A gain peak (mostly the O-H stretch of hydrogen-bonded OH bonded to Si) in the infrared difference spectrum (after less before, reacting groups only, field normal to the surface, 20 cm-1 line width) of the step O-Hf(C5H5)(OH)2* + H2O → O-Hf(OH)3* + CpH (earlier: HfCp(NMe2)3 binds at O-H and loses NMe2 as HNMe2, then H2O replaces the grafted group's NMe2 with OH, releasing HNMe2 (twice)) on α-cristobalite SiO<sub>2</sub>(101) surface with 4.9 single silanol groups per nm² (1.6 nm² surface cell) was studied in r2SCAN+rVV10 (remark: such values missed their lab check in r2SCAN+rVV10; the product may have lower forms), where its harmonic wavenumber equals 3142 cm-1.
Within r2SCAN, the aluminum–silicon complex (Al<sub>Ga</sub>–Si<sub>Ga</sub>) in wurtzite gallium mononitride (charge +1, Cs symmetry, atom: the defect's Al, with 4 N as neighbours) (remark: further local modes may be missing) is found to have an on-site force constant (stiffest axis, with all other atoms held) of 22.6 eV/Å², an on-site force constant (middle axis, with all other atoms held) of 21.0 eV/Å² and an on-site force constant (softest axis, with all other atoms held) of 18.5 eV/Å².
Within HSE06, Al on Ge's site next to Y on Ge's site in alpha-quartz GeO2 (P3121) (charge -1, spin 1/2, about C1 symmetry, nucleus: Y with 4 O at 2.07 to 2.22 Å, part of the defect, 2.22 Å from the atom with the most spin) (remark: the isotropic part lacks core polarization) is found to have a principal ⁸⁹Y hyperfine value (smallest in size) of 4.90 MHz, a principal ⁸⁹Y hyperfine value (middle in size) of 9.44 MHz and a principal ⁸⁹Y hyperfine value (largest in size) of 9.63 MHz.
Within PBE0-D3(BJ)/SMD//B3LYP-D4, the Si–N bond-breaking reaction between H<sub>2</sub>PO<sub>4</sub>⁻ and a cluster mimicking silicon nitride (Si(NH<sub>2</sub>)F<sub>2</sub>-N(SiH<sub>3</sub>)<sub>2</sub>) under aqueous conditions (3 added explicit waters, c(etchant) = 1 mol/L, along the associative path) (remark: this method missed its lab check; no saddle was found, so a constrained structure stands in for it) is found to have a Gibbs energy of the first transition state relative to the separated reactants (Si-O forms, 25 °C) of 30.1 kJ/mol.
Within optB88-vdW on rescaled r2SCAN+rVV10 geometries, (001) cleavage of orthorhombic elemental phosphorus (Cmce) (black-phosphorus type, axes a < c < b, cleaved between planes 0.76 Å apart) (remark: not checked against measurements) is found to have a relaxed work of separation (both faces together, in the 1×1 cell) of 1.782 J/m², a rigid work of separation (both faces together, unrelaxed) of 1.914 J/m² and a peak traction (in rigid separation, estimated at r2SCAN+rVV10's peak opening) of 10.1 GPa.
The band of the Ga-O stretch of OH bonded to Ga (4 modes per cell) at the reacting site before the step O-H* + SiMe3(NMe2) → O-SiMe3* + HNMe2 on GaAs(110) passivated with one OH group on every outermost Ga and one H atom on every outermost As (1.4 nm² surface cell) was studied in rev-vdW-DF2, where its harmonic wavenumber (intensity-weighted mean) equals 596 cm-1.
An F atom (in a molecule with no bond to the surface; bonded to H; accepting an H bond from O, donating an H bond to O) of intact adsorbed HF on Si(100)-(2×1), with one OH and one H on each dimer, and every OH on the same side of the row (coverage 0.85 per nm²) was studied in r2SCAN on r2SCAN+rVV10 geometries (remark: the surface is metastable, as it has a lower form), where its Bader charge of F (ground state) equals -0.81 e, its Bader charge of F (with the core hole, counting its charge) equals 0.00 e and its adsorbate's gain of Bader electrons with the core hole (which overstates the charge transfer) equals 0.14.
Within r2SCAN, a Ga atom (bonded to 4 O; 3.80 Å from the defect) at an O vacancy (charge 0; the missing O was bonded to 2 In and 1 Ga; nearest metals In at 1.7 Å, Ga at 1.8 Å, In at 2.6 Å, Zn at 3.7 Å and Ga at 3.8 Å) in non-crystalline In–Ga–Zn oxide with [In]:[Ga]:[Zn] = 10:1:1 (remark: not checked against measurements; a learned potential made the glass; with the core hole its sign may differ) is found to have an initial-state Ga 1s binding-energy shift (relative to its element's mean in the defect-free film) of 0.09 eV and an initial-state Ga 1s binding-energy shift (relative to the same atom without the defect) of 0.21 eV.
An O atom (bonded to 4 Zn; 3.04 Å from the defect) at an O vacancy holding one H (charge -1; as H on metal; the missing O was bonded to 4 Zn; nearest metals Zn at 1.6 Å, Zn at 1.7 Å, Zn at 1.7 Å, Zn at 2.2 Å and Zn at 3.5 Å) in amorphous Ga-Zn oxide (Ga:Zn = 1:5) was studied in HSE06 on r2SCAN geometries (remark: such values missed their lab check; a learned potential made the glass; metals trap two of the electrons, and in HSE06 such forms are almost never as stable as charge +1), where its quadrupole coupling C_Q of ¹⁷O equals -1.98 MHz.
the surface reaction Ti(CH<sub>3</sub>)Cl<sub>3</sub>(ad) → TiCl<sub>3</sub>(ad) + CH<sub>3</sub>(ad) on Al-terminated Al<sub>3</sub>Ti(110) after deposition of 17.1 Al atoms/nm² (supercell area of 1.4 nm²) was studied in r2SCAN+rVV10//rev-vdW-DF2 (remark: the same calculation in rev-vdW-DF2 missed its lab check on clean surfaces' barriers; the path may rise further; only an estimate, as no saddle converged), where its activation barrier from the adsorbed reactant equals 0.17 eV and its energy of the transition state relative to the gas-phase reactant equals -0.26 eV.
Within r2SCAN+rVV10//rev-vdW-DF2, MoO<sub>2</sub>F<sub>2</sub>(ads) → MoOF<sub>2</sub>(ads) + O(ads) on Mo(110) at a C<sub>2</sub>H<sub>5</sub> precoverage of 3.6 nm⁻² (supercell area of 1.12 nm²) (remark: the same calculation in rev-vdW-DF2 missed its lab check on clean surfaces' barriers; the layer rearranges into a higher form than its reference, and a lower one may exist; the clean surface was searched harder than the layer) is found to have an energy of the transition state less that on the clean surface, both relative to the gas of 0.17 eV.
(CH3)2NNH2 adsorbed on Rh(111) precovered with 1.9 acac per nm² (1.57 nm² cell, acac: acetylacetonate) was studied in RPBE//rev-vdW-DF2 (remark: the same calculation in rev-vdW-DF2 missed its lab check on clean surfaces; the clean surface's cell may differ in width), where its change in adsorption energy from the clean surface (positive if weaker) equals 0.26 eV.
wurtzite GaN with Zn on 8.33% of the cation sites and Si on 8.33% of the cation sites ((0001) film at -2% biaxial strain, one quasi-random Ga40Zn4Si4N48 cell, lowest unconstrained path found for polarization reversal in 48 formula units) was studied in r2SCAN+rVV10 (remark: not checked against measurements), where its switching barrier equals 118.0 meV per formula unit.
Within B3LYP-D4/C-PCM, the intermediate in the aqueous oxidation of the Si-C bond of SiF3-CH2SiH3 (a cluster model of SiC or SiCO) by H2SO5 (3 further explicit waters, etchant at 1 mol/L, its parts already together, multistep oxidation; at this point: adduct) is found to have a Si-C distance (bond to the leaving group) of 1.850 Å, a Si-O distance (new bond) of 1.910 Å and an angle between the new bond and the bond to the leaving group of 93 degrees.
Within HISS, near-interface oxygen vacancy in a-ZrO<sub>2</sub>/a-SiO<sub>2</sub> (distance to interface 2 = 4.1 Å, in a-SiO<sub>2</sub>, Si coordination number 2) (remark: one site in one model; not converged with the cell's size; the same calculation in HSE06 missed its lab check) is found to have a transition level above valence band of amorphous ZrO2 (+2/0) of 2.73 eV.
The adsorbed product of the step Hf(NMe2)3* → Hf(NMe2)2* + NMe2* (earlier: Hf(NMe2)4 dissociates at its bond to NMe2) on bare, unpassivated (-111) surface of the monoclinic polymorph of ZrO<sub>2</sub> (surface coverage 0.75 nm⁻²) was studied in r2SCAN on r2SCAN+rVV10 geometries (remark: the product may have lower forms), where its shift of the vacuum level by the adsorbate (relative to the adsorbate-free surface) equals -0.98 eV.
Within r2SCAN+rVV10, the etch step Cl2(g) → Cl (on a further Ge) + Cl (on the site's own Ge), with the surface's Ge-Ge and Ge-Ge parted, and Ge-H formed (the first reaction of Cl2 near the Ge-Ge chain bond of (*Ge)(*GeH)2GeH) on Ge(110), with one H on each top Ge atom (1.36 nm² cell) is found to have a change in the cell's outward dipole (at the transition state, from the surface before the step) of -1.22 e Å, a Hirshfeld charge of the reacting Ge atom (at the transition state) of 0.09 e and a change in the cell's outward dipole (with the products adsorbed, from the surface before the step) of -0.44 e Å.
Within r2SCAN on r2SCAN+rVV10 geometries, an N atom (in H3N2; bonded to 2 H and N; accepting an H bond from O, donating an H bond to O) of the adsorbed product of the step OH* + N2H4 → NHNH2* + H2O on SnO<sub>2</sub>(110) (rutile), hydroxylated, with 4.7 terminal OH/nm² and 4.7 bridging OH/nm² (surface coverage 0.78 nm⁻²) (remark: the product may have lower forms) is found to have a Bader charge of N (ground state) of -0.86 e, a Bader charge of N (with the core hole, counting its charge) of -0.99 e and an adsorbate's gain of Bader electrons with the core hole (which overstates the charge transfer) of 0.31.
Nb on B's site in cubic BAs (F-43m) was studied in DD-RSH-CAM (remark: less sure for a partly filled d or f shell), where its transition level above valence band (+1/0) equals 0.67 eV, its transition level below conduction band (+1/0) equals 1.12 eV, its transition level above valence band (0/-1) equals 1.18 eV and its transition level below conduction band (0/-1) equals 0.61 eV.
Within ωB97M-V/SMD//B3LYP-D4, H<sub>3</sub>PO<sub>4</sub>-assisted hydrolysis of the Si–N bond in the silicon nitride cluster model Si(NH<sub>2</sub>)<sub>2</sub>F-NHSiH<sub>3</sub> in aqueous solution (1 M etchant, 3 more waters treated explicitly, associative channel, distinct from the lowest-lying path found) (remark: this method missed its lab check; ωB97M-V's Si-N barriers are far below those from measured etch rates) is found to have a Gibbs energy barrier at 25 °C (largest rise from the reactants or any minimum reached first) of 58.0 kJ/mol.
Within HSE06, C_Si near the interface of 4H-SiC(11-20) capped with nitrided SiO<sub>2</sub> (in 4H-SiC, 3.7 Å from interface 1, site coordinated by 4 C) (remark: one site in one model; this method missed its lab check) is found to have an isotropic C-13 hyperfine coupling of the atom with the most spin (charge state +1) of 67.5 MHz.
the overall deposition reaction W(C<sub>6</sub>H<sub>6</sub>)<sub>2</sub>(g) + 3 NH<sub>3</sub>(g) → W(s) + 9/2 C<sub>2</sub>H<sub>4</sub>(g) + 3 HCN(g) was studied in ωB97M-V with measured sublimation enthalpies (remark: this method missed its lab check), where its reaction enthalpy at 298 K equals 3.72 eV.
Within r2SCAN, titanium substituting for niobium (Ti<sub>Nb</sub>) in tetragonal niobium trialuminide (I4/mmm) is found to have a Bader charge of Ti of 0.82 e, a magnetic moment of Ti of 0 μB, a relaxation volume of -0.2 Å³ and a shortest Ti-Al distance of 2.69 Å.
Within TASK on r2SCAN geometries, GaP (F-43m) with Mg on 3.12% of the Ga sites (7.7×10²⁰ cm⁻³) (periodic array of neutral dopants, at the undoped r2SCAN lattice, no spin-orbit coupling) (remark: not checked against measurements) is found to have a dopant scattering potential for holes (rms matrix element times cell volume, between states 0.58 Å⁻¹ apart and 0.27 eV from the band edge) of 47 eV Å³.